Calculated properties

SiOCN (amorphous, 11 at% H, model formula Si40O40N18C10H14), reaction Si-C + H2 → Si-H + H-C of one molecule with one Si-C bond, at one 1.93 Å bond picked as typical, with the attacked Si bonded to 1 O, 1 N and 2 C, and the leaving C to 4 Si at angles of 102°, 107° and 113° to the bond | r²SCAN on r²SCAN+rVV10 geometries (remark: barely checked against measurements; the glass is a bond-switching model; other bonds change too; probably about 0.2 eV too low, to judge by coupled cluster on molecules) | transition-state energy (relative to the free gas and the empty glass) 2.86 eV | activation barrier (from the molecule's lowest state beside the bond) 0.96 eV
clean amorphous HfO2, reaction Hf(NEtMe)4 → Hf(NEtMe)3* + NEtMe* (Hf(NEtMe)4 = tetrakis(ethylmethylamido)hafnium), 1.19 nm² cell | ωB97M-V//r²SCAN+rVV10 (remark: r2SCAN+rVV10 missed its lab check on barriers; crowded by its periodic images; one patch of a glass that a learned potential made) | transition-state energy (relative to the separated reactants) -3.63 eV
bare Ru(0001) surface, reaction RuCpEt(CO)2 → C9H9O2Ru* + H* (by C-H scission; RuCpEt(CO)2 = dicarbonyl(cyclopentadienyl)(ethyl)ruthenium) at a full inhibitor layer of aniline (bound by aniline → C6H6N* + ½ H2; 1.9 per nm²), 1.57 nm² cell | rev-vdW-DF2//r²SCAN+rVV10 (remark: not checked against measurements; a higher saddle may lie on the way; an unconfirmed saddle) | transition-state energy (relative to the separated reactants) -1.02 eV | activation barrier (from the adsorbed state) 0.47 eV | shift of the transition-state energy by the inhibitor (inhibited less uninhibited surface, each at its best site) 1.50 eV
a-Al2O3 (7.2 OH/nm²), reaction [C4H12NSi]* + Mo(CO)6 → [C4H12NSi]Mo(CO)5* + CO at a full inhibitor layer of bis(dimethylamino)dimethylsilane (bound by SiMe2(NMe2)2 + H* → SiC4H12N* + C2H7N; 1.8 per nm²), less one molecule per cell,, 1.11 nm² cell | r²SCAN+rVV10 (remark: not checked against measurements; one patch of a glass that a learned potential made; the slab has a lower form) | transition-state energy (relative to the separated reactants) 0.81 eV | activation barrier (from the adsorbed state) 1.60 eV | reaction energy (from the separated reactants to the adsorbed products) 0.17 eV | reaction energy (from the separated reactants to the separated products) 0.25 eV
a-TiO2 (4.1 OH/nm²), reaction O-H* + Ru(EtCp)2 → O-Ru(EtCp)* + EtCpH (Ru(EtCp)2 = bis(ethylcyclopentadienyl)ruthenium) at a full inhibitor layer of acetic acid (bound by AcOH + OH* → C2H3O2* + H2O; 4.1 per nm²), less one molecule per cell,, 1.46 nm² cell | rev-vdW-DF2//r²SCAN+rVV10 (remark: not checked against measurements; an unconfirmed saddle; one patch of a glass that a learned potential made) | transition-state energy (relative to the separated reactants) 1.08 eV | activation barrier (from the adsorbed state) 2.08 eV | shift of the transition-state energy by the inhibitor (inhibited less uninhibited surface, each at its best site) 0.62 eV
native oxide of Co metal (wurtzite CoO(0001) model, 5.7 bridging OH groups per nm²), reaction Ru(tmm)(CO)3 → Ru(tmm)(CO)2* + CO (Ru(tmm)(CO)3 = tricarbonyl(trimethylenemethane)ruthenium) at a full inhibitor layer of acetylacetone (enol) (bound by Hacac + OH* → C5H7O2* + H2O; 2.8 per nm²), 1.40 nm² cell | optB88-vdW//r²SCAN+rVV10 (remark: not checked against measurements; a higher saddle may lie on the way; this method nearly closes the oxide's gap) | transition-state energy (relative to the separated reactants) 1.86 eV | activation barrier (from the adsorbed state) 2.62 eV | shift of the transition-state energy by the inhibitor (inhibited less uninhibited surface, each at its best site) 1.24 eV
amorphous SiBCN with 8% H (modelled as Si28B24N54C8H10), reaction Si-C + H2O → Si-OH + H-C of one molecule with one Si-C bond, at one 1.93 Å bond picked for a low transition state, with the attacked Si bonded to 3 N and 1 C, and the leaving C to 2 B and 2 Si at angles of 95°, 112° and 129° to the bond | r²SCAN on r²SCAN+rVV10 geometries (remark: barely checked against measurements; the glass is a bond-switching model; other bonds change too; this glass's gap and easiest reactions may be those of defects; probably about 0.2 eV too low, to judge by coupled cluster on molecules; a higher saddle may lie on the way) | transition-state energy (relative to the free gas and the empty glass) -0.16 eV | activation barrier (from the molecule's lowest state beside the bond) 0.34 eV
bare Mo(110) surface, reaction Mo(CO)6 → Mo(CO)5* + CO* at a full inhibitor layer of butanoic acid (bound by nPrCOOH → C4H7O* + O* + ½ H2; 3.9 per nm²), less one molecule per cell,, 1.54 nm² cell | optB88-vdW//r²SCAN+rVV10 (remark: not checked against measurements; a higher saddle may lie on the way; from a constrained structure, not a true saddle) | transition-state energy (relative to the separated reactants) -0.52 eV | shift of the transition-state energy by the inhibitor (inhibited less uninhibited surface, each at its best site) 3.79 eV
bare Cu(111), reaction CoCp2 → C10H9Co* + H* (by C-H scission; CoCp2 = bis(cyclopentadienyl)cobalt) at a full inhibitor layer of aniline (bound by aniline → C6H6N* + ½ H2; 5.4 per nm²), 1.48 nm² cell | optB88-vdW//r²SCAN+rVV10 (remark: not checked against measurements; a structure isn't fully relaxed; a surface atom is drawn up, over an unknown barrier; from a constrained structure, not a true saddle) | transition-state energy (relative to the separated reactants) 2.01 eV | activation barrier (from the adsorbed state) 2.78 eV | shift of the transition-state energy by the inhibitor (inhibited less uninhibited surface, each at its best site) 1.99 eV
amorphous Si3N4 with 4.3 NH2 and 4.3 NH per nm², reaction N-H* + SiH(NMe2)3 → N-Si(NMe2)3* + H2 (SiH(NMe2)3 = tris(dimethylamino)silane), 1.16 nm² cell | HSE06-D3(BJ)//r²SCAN+rVV10 (remark: r2SCAN+rVV10 missed its lab check on barriers; its edge-sharing tetrahedra may be unusually reactive; one patch of a glass that a learned potential made; the slab has a lower form) | transition-state energy (relative to the separated reactants) 0.98 eV
bare W(110) surface, reaction Hf(NMe2)4 → C8H23HfN4* + H* (by C-H scission; Hf(NMe2)4 = tetrakis(dimethylamido)hafnium) at a full inhibitor layer of butanethiol (bound by BuSH → C4H9* + S* + ½ H2; 2.7 per nm²), less one molecule per cell,, 1.48 nm² cell | rev-vdW-DF2//r²SCAN+rVV10 (remark: not checked against measurements; an unconfirmed saddle) | transition-state energy (relative to the separated reactants) -0.46 eV | activation barrier (from the adsorbed state) 0.50 eV | shift of the transition-state energy by the inhibitor (inhibited less uninhibited surface, each at its best site) 2.58 eV
a-SiO2 (4.1 OH/nm²), reaction [C4H12NSi]* + Ru(C6H6)(chd) → [C4H12NSi]Ru(C6H6)* + chd (Ru(C6H6)(chd) = (benzene)(1,3-cyclohexadiene)ruthenium) at a full inhibitor layer of bis(dimethylamino)dimethylsilane (bound by SiMe2(NMe2)2 + H* → SiC4H12N* + C2H7N; 2.1 per nm²), 1.45 nm² cell | rev-vdW-DF2//r²SCAN+rVV10 (remark: not checked against measurements; from a constrained structure, not a true saddle; one patch of a glass that a learned potential made; the slab has a lower form; the true top may be higher) | transition-state energy (relative to the separated reactants) 2.58 eV | activation barrier (from the adsorbed state) 3.27 eV
a-Ta2O5 (4.7 OH/nm²), reaction O-H* + Ru(EtCp)2 → O-Ru(EtCp)* + EtCpH (Ru(EtCp)2 = bis(ethylcyclopentadienyl)ruthenium) at a full inhibitor layer of ethanol (bound by EtOH + OH* → C2H5O* + H2O; 4.7 per nm²), less one molecule per cell,, 1.27 nm² cell | HSE06-D3(BJ)//r²SCAN+rVV10 (remark: not checked against measurements; from a constrained structure, not a true saddle; one patch of a glass that a learned potential made; the slab has a lower form) | transition-state energy (relative to the separated reactants) 1.08 eV | activation barrier (from the adsorbed state) 2.01 eV | shift of the transition-state energy by the inhibitor (inhibited less uninhibited surface, each at its best site) 0.99 eV
bare TiN(100) slab, reaction RuCp2 → C10H9Ru* + H* (by C-H scission, with the H going to the surface's N; RuCp2 = bis(cyclopentadienyl)ruthenium) at a full inhibitor layer of butanal (bound by butanal → C4H7O* + ½ H2; 5.6 per nm²), 1.78 nm² cell | r²SCAN+rVV10 (remark: not checked against measurements; a spectator ligand has slipped on or left its metal; an unconfirmed saddle; the inhibitors move aside, over an unknown barrier) | transition-state energy (relative to the separated reactants) 3.09 eV | activation barrier (from the adsorbed state) 3.72 eV | shift of the transition-state energy by the inhibitor (inhibited less uninhibited surface, each at its best site) 2.86 eV
Si4O5N2 (amorphous), reaction Si-N + HF → Si-F + H-N of one molecule with one Si-N bond, at one 1.62 Å bond picked for a low transition state, with the attacked Si bonded to 4 N, and the leaving N to 2 Si at an angle of 142° to the bond | PBE0-D3(BJ) on r²SCAN+rVV10 geometries (remark: barely checked against measurements; a learned potential made the glass; probably about 0.2 eV too low, to judge by coupled cluster on molecules; the attacked bond doesn't fully break) | transition-state energy (relative to the free gas and the empty glass) -0.18 eV | activation barrier (from the molecule's lowest state beside the bond) 0.31 eV
AlN(0001) with 3/4 ML NH2 and 1/4 ML NH3 on the top-layer Al atoms, reaction NH2* + butanal → N=C4H8* + H2O, 1.00 nm² cell | optB88-vdW//r²SCAN+rVV10 (remark: r2SCAN+rVV10 missed its lab check on barriers; a higher saddle may lie on the way; a lower path may exist; other bonds change too; the polar slab has an unscreened field) | transition-state energy (relative to the separated reactants) 1.59 eV